1. ordered Ta0.5Nb0.5N [Pmm2, #25]: DFT-HSE06 conduction-band effective mass 0.46 m_0
2. Ba2Ag2SeTeBr2 [P4mm, #99]: MN12-L conduction-band effective mass 0.35 m_0
3. Ca2MgH6 [P-3m1, #164]: OFR2 conduction-band effective mass 0.50 m_0
4. SrCaLi2P2 [P-3m1, #164]: DFT-PBEsol conduction-band effective mass 0.46 m_0
5. Ga2Al4AsSb5 [P3m1, #156]: DFT-PBEsol (remark: doubtful: the gap is so narrow that the bands may be inverted) conduction-band effective mass 0.05 m_0
6. InGa2Al2As5 [I-4m2]: DFT-r2SCAN conduction-band effective mass 0.08 m_0
7. Ba2SrB2O6 [R-3m]: DFT-r2SCAN conduction-band effective mass 0.56 m_0
8. GaSnO3 [P-31m, #162]: DFT-PBEsol conduction-band effective mass 0.21 m_0
9. KYIn2I2Cl4 [P1, #1]: DFT-r2SCAN (remark: doubtful: two programs disagree under PBEsol) conduction-band effective mass 0.81 m_0
10. SrAl2C2 [P-3m1, #164]: DFT-PBEsol conduction-band effective mass 0.34 m_0
11. HfPb2GeO8 [Cmm2]: LMBJ conduction-band effective mass 0.32 m_0
12. GaB4As3PSb [P1]: DFT (LDA) (remark: doubtful) conduction-band effective mass 0.30 m_0
13. N2Se3O [Cc, #9]: rVV10 (remark: doubtful) conduction-band effective mass 2.47 m_0
14. NaInTe2 [P-3m1, #164]: BEEF-vdW conduction-band effective mass 0.33 m_0
15. InAl3PSb3 [R3m]: DFT (LDA) conduction-band effective mass 0.08 m_0
16. Sc2Si2Se7 [C2/m, #12]: DFT-r2SCAN conduction-band effective mass 0.32 m_0
17. TaGaF6 [Fm-3m]: WC conduction-band effective mass 3.49 m_0
18. Cs2O8IBr [I-4m2, #119]: r2SCAN+D3(BJ) conduction-band effective mass 0.75 m_0
19. RbK2ScBr6 [R3]: DFT-r2SCAN (remark: doubtful) conduction-band effective mass 5.57 m_0
20. CaAg2Te2 [P-3m1]: DFT-PBEsol conduction-band effective mass 0.11 m_0
21. CaZn3O4 [R-3m, #166]: DFT-r2SCAN conduction-band effective mass 0.27 m_0
22. SrNiSO6 [P312]: HISS+SOC (remark: doubtful) conduction-band effective mass 3.19 m_0
23. BeCdHg3Te5 [P1, #1]: DFT-r2SCAN conduction-band effective mass 0.05 m_0
24. Al3AsSb2 [Imm2, #44]: mBJ conduction-band effective mass 0.31 m_0
25. NaGaSi [P63/mmc]: mBEEF conduction-band effective mass 0.43 m_0
26. InAl3P2SbAs [Amm2, #38]: r2SCAN+SOC (remark: doubtful: the gap is so narrow that the bands may be inverted) conduction-band effective mass 0.29 m_0
27. Ba4AlGa3O10 [Fmm2, #42]: DFT-r2SCAN conduction-band effective mass 0.25 m_0
28. CsLi2VO4 [I-42m, #121]: DFT-PBEsol conduction-band effective mass 2.89 m_0
29. GePb2Si2C4Sn [P1, #1]: DFT-PBEsol (remark: doubtful) conduction-band effective mass 0.32 m_0
30. GaAl2As2Sb [I-4m2, #119]: HLE17 conduction-band effective mass 0.09 m_0
31. Ca2CdO3 [Immm, #71]: DFT-r2SCAN conduction-band effective mass 0.36 m_0
32. CaIn2O4 [Fd-3m, #227]: MGGAC conduction-band effective mass 0.32 m_0